Calculated properties

| Formula | Space group | System | Functional | Result |
|---|---|---|---|---|
| Cs2Co3S4 | Ibam, No. 72 | - | HSE06 | high-frequency dielectric constant 4.85; refractive index n 2.20; optical birefringence 0.283; sub-bandgap reflectance 0.141; electronic polarizability αe 29.7 Å³ per formula unit |
| Al2SeS2 | C2/m | - | r2SCAN+rVV10 | Al-projected ⟨ωph⟩ 298 cm^-1; Se-projected ⟨ωph⟩ 147 cm^-1; S-projected ⟨ωph⟩ 261 cm^-1 |
| Cd3Mn2Te5 | I-4m2 | at 300 K | r2SCAN+rVV10 | upper cut-off frequency enclosing 50% of the integrated spectral thermal conductivity κ(ω) 24 cm^-1; upper cut-off frequency enclosing 90% of the integrated spectral thermal conductivity κ(ω) 58 cm^-1 |
| LaAg2 | Imma | - | r2SCAN | square root of the a-axis mean-square displacement of La at 298 K 0.125 Å; La rms displacement from equilibrium along b, ⟨u_b²⟩^(1/2), at 298 K 0.112 Å; r.m.s. amplitude of thermal vibration of La along the c-axis at T = 298 K 0.121 Å; square root of the a-axis mean-square displacement of Ag at 298 K 0.111 Å; Ag rms displacement from equilibrium along b, ⟨u_b²⟩^(1/2), at 298 K 0.144 Å; r.m.s. amplitude of thermal vibration of Ag along the c-axis at T = 298 K 0.114 Å |